When the aqueous cleavage of the Si-O bond of Si(OH)2F-OH by F⁻ with NH4⁺ (3 more waters included explicitly, 1 mol dm⁻³ etchant with its components already associated, proceeds associatively) is calculated with ωB97M-V/C-PCM//B3LYP-D4 (remark: this method missed its lab check; in ωB97M-V/SMD it lies below a neighboring minimum, so is no barrier from that side), the free energy at 25 °C of the second activated complex (2 hydrogen transfers) relative to the sum of the individual reactant free energies is 38.1 kJ/mol. We ran PBE0-D3(BJ)/SMD//B3LYP-D4 on NH₃-assisted hydrolysis of the Si–N bond in the SiCN cluster model Si(CH₃)₃-NHSiH₃ in aqueous solution (explicit solvation by 3 further H2O, 1 mol dm⁻³ etchant, by an associative mechanism) (remark: this method missed its lab check; in ωB97M-V/SMD it lies below a neighboring minimum, so is no barrier from that side) and found that its G_rel of transition state 2 (H transfer and Si–N bond rupture, 25 °C, zero at the isolated reactants) is 101.7 kJ/mol.